DFT results

crystal & symmetry & functional & calculated band gap [eV] \\
\hline
monoclinic RaFeF$_{6}$ & C2/m & HSE & 1.93 \\